Calculated properties

1. tetragonal K1 Rb2 S4 W1 (space group No. 121): HSE (remark: doubtful: the cell and its end members may not have kept one structure) alloy formation enthalpy from the I-43m parent compounds K3WS4 and Rb3WS4 0.507 meV per atom